Simulation summary

According to r²SCAN, Hf substituting for Nb in TiNbWAl9 (space group Cm) (1 in 5) has an a-axis lattice constant of 9.299 angstrom, a unit-cell edge length b of 3.812 angstrom, a c-axis length of 11.42 angstrom, a mean distance between the dopant and its 12 nearest neighbours of 2.824 angstrom and a relative variation of the volume per atom of 0.556 %.

According to r²SCAN, Fe2GeO5 (space group Cmcm) has an a-axis lattice constant of 3.722 angstrom, a unit-cell edge length b of 9.854 angstrom, a c-axis length of 9.705 angstrom, a mass density of 4.933 g/cm^3, a mean nearest-neighbour distance of 1.888 angstrom and a minimum distance between any two atoms of 1.828 angstrom.

At the r²SCAN level, Zn on the Pt site in MoPt4 (space group C2/m) (1 in 24) shows an a-axis lattice constant of 8.805 angstrom, a unit-cell edge length b of 3.900 angstrom, a c-axis length of 6.221 angstrom, a mean distance between the dopant and its 12 nearest neighbours of 2.771 angstrom and a relative variation of the volume per atom of -0.222 %.

According to r²SCAN, Ge on the In site (site 4 of 5) in ordered In0.875Ga0.125P0.75Sb0.25 (space group Cm) (1 in 14) has an a-axis lattice constant of 8.545 angstrom, a unit-cell edge length b of 8.479 angstrom, a c-axis length of 11.90 angstrom, a mean distance between the dopant and its 4 nearest neighbours of 2.510 angstrom and a relative variation of the volume per atom of -0.627 %.

At the HSE06 level, Lu substituting for Sc (site 2 of 3) in Sc3In2Al3N8 (space group P3m1) (16.7% Lu) shows an a-axis lattice constant of 3.373 angstrom, a c-axis length of 21.52 angstrom, a mean distance between the dopant and its 4 nearest neighbours of 2.139 angstrom and a relative variation of the volume per atom of 1.165 %.

According to r²SCAN, Mn substituting for Ru (14-fold site) in Ru2PtNiAl4 (space group P4mm) (1 in 8) has an a-axis lattice constant of 3.020 angstrom, a c-axis length of 11.59 angstrom, a mean distance between the dopant and its 14 nearest neighbours of 2.780 angstrom and a relative variation of the volume per atom of 0.295 %.

At the r²SCAN level, P on the N site in Ca3NZn (space group Pm-3m) (1 in 8) shows an a-axis lattice constant of 4.946 angstrom, a mean distance between the dopant and its 6 nearest neighbours of 2.670 angstrom and a relative variation of the volume per atom of 4.841 %.

According to HSE06, As2O8ScY (space group I-4m2) has an a-axis lattice constant of 6.920 angstrom and a c-axis length of 6.180 angstrom.

According to r²SCAN, ordered Ta1.5Nb0.5TiC3 (space group P3m1) has an a-axis lattice constant of 3.131 angstrom and a c-axis length of 15.31 angstrom.

According to r²SCAN, Ta on the Nb site (site 3 of 7) in Nb13Ti3 (space group Amm2) (1 in 26) has an a-axis lattice constant of 6.591 angstrom, a unit-cell edge length b of 9.306 angstrom, a c-axis length of 9.308 angstrom, a mean distance between the dopant and its 8 nearest neighbours of 2.849 angstrom and a relative variation of the volume per atom of -0.026 %.

According to r²SCAN, Pt4Si4Zr3 (space group Immm) has an a-axis lattice constant of 4.025 angstrom, a unit-cell edge length b of 6.802 angstrom, a c-axis length of 13.05 angstrom, a mass density of 10.84 g/cm^3, a mean nearest-neighbour distance of 2.519 angstrom and an average distance d_avg from Zr to the 6 nearest atoms of 2.877 angstrom.

At the r²SCAN level, MgPdSi2Sr (space group I-4m2) shows an a-axis lattice constant of 4.270 angstrom and a c-axis length of 10.85 angstrom.